GGA-PBEsol gives ordered SnS0.4Se0.2Te0.4 in R-3m, No. 166 a calculated bandgap of 0.00 eV.

DD-r2SCANH gives ZnAg2C2O6 in P-3, No. 147 a calculated bandgap of 4.66 eV.